| Formula | Symmetry | Case | Functional | Remark | Result |
|---|---|---|---|---|---|
| Nb4B2GeSe | P-6m2 | - | GGA-PBEsol | - | volume 14.6 Å³/atom |
| NbZn₂In | P4/mmm, tetragonal | using the NbZn₂Al cell parameters | PET-MAD-S 1.6 (machine-learned potential) | - | shear modulus (Hill average) 87.63 GPa; Young's modulus (Hill average) 225.4 GPa; elastic constant C11 263.9 GPa; elastic constant C12 175.0 GPa; elastic constant C13 123.0 GPa; elastic constant C33 229.9 GPa |
| Ga₅Al₃Te₃Se₅ | P3m1, trigonal | - | M06-SX | - | computed smallest direct gap 1.435 eV |
| PtFePdNi | P2/m, monoclinic | - | r²SCAN | - | density of states within about 0.2 eV of the Fermi level 0.682 states/eV per atom; mean Fermi velocity 4.128 10⁵ m/s; spin polarisation near the Fermi level -57.30 %; shear modulus (Hill average) 86.30 GPa; Young's modulus (Hill average) 227.1 GPa; largest spin moment on one atom 3.348 μB |
| Y₂ScZn₆Al₆ | Fmmm, orthorhombic | +2.4% strain along [001], no Poisson relaxation | HSE | - | computed band gap 0.00 eV |
| TaRhNiZn | I4̄m2, tetragonal | using the TaRhPtZn cell parameters | r²SCAN | - | net magnetic moment 0.00 μB/atom |
| NpCuTe₂ | P2₁/c, monoclinic | - | GGA-PBEsol | - | density of states within about 0.4 eV of the Fermi level 1.679 states/eV per atom; spin polarisation near the Fermi level 97.81 %; largest spin moment on one atom 3.895 μB |
| MgNi₂O₃ | Immm, orthorhombic | - | N12 | - | density of states within about 0.4 eV of the Fermi level 0.338 states/eV per atom; spin polarisation near the Fermi level 8.54 %; largest spin moment on one atom 1.439 μB |
| C₂₀H₈S₂ | P2₁/c, monoclinic | at 4.5 GPa | r2SCAN+D3(BJ)-ATM | - | mean electron effective mass 2.65 m_e |
| Ge3Si | P21/m | +2% biaxial strain in the (001) plane, other dimensions held | GGA-PBEsol | without LO-TO splitting | highest zone-center phonon frequency 437 cm-1 |
| C6N6Se3 | P21/m | - | HSE06+D3(BJ) | - | computed band gap 0.93 eV |
| Ti₅Mo₄Al | P4/mmm, tetragonal | - | r²SCAN | - | formation energy -0.15 eV/atom |